When cubic zinc sulfide (+2% axial strain in the [001] direction) is calculated with HSE06 hybrid DFT, the calculated direct gap E_g,dir is 3.324 eV. In the lab, unstrained ZnS (cubic, F-43m) shows a band gap of 3.68 eV (298 K).